First-principles data

* trigonal magnesium tin telluride Mg₂SnTe₃ [P-3m1]: PET-OMat-S (machine-learned potential) G_VRH 24.63 GPa, Hill Young's modulus E_H 62.02 GPa, elastic constant C11 73.11 GPa, elastic constant C12 24.55 GPa, elastic constant C13 29.96 GPa, elastic constant C33 71.40 GPa
* trigonal AlAsSeSi [P3m1], uniaxial [11-20] strain of +1%: HSE06+D3 lowest q = 0 optical phonon frequency ν_opt (minus sign if imaginary) 68.79 cm^-1
* rhombohedral lutetium scandium oxide LuSc₃O₆ [R-3]: mBJ calculated direct gap E_g,dir 5.073 eV
* orthorhombic indium aluminum arsenide In₂AlAs₃ [C222₁], keeping the In₂AlP₃ lattice: mTASK calculated direct gap E_g,dir 2.335 eV
* orthorhombic Sc-Co-Pt-Ag compound Sc₂CoPt₃Ag₂ [Fmmm]: r²SCAN+rVV10 magnetization M 0.13 μ_B/atom
* YSc2InN [P4/mmm]: MS-B86bl density of electronic states g(E) within roughly 0.4 eV on either side of the Fermi level 0.493 states/eV per atom
* tetragonal Ta-Ir-Pt-Ni compound TaIrPtNi [I-4m2]: PBEsol+DMFT largest lasting magnetic moment of any d shell in the paramagnetic regime 0.176 Bohr magnetons, max. instantaneous d moment 1.038 Bohr magnetons, effective mass enhancement 1.298
* PtTe2 [P-3m1], +1.5% shear strain between [1-100] and [11-20]: WC density of electronic states g(E) within roughly 0.2 eV on either side of the Fermi level 0.421 states/eV per atom, average Fermi velocity 5.140 10⁵ m/s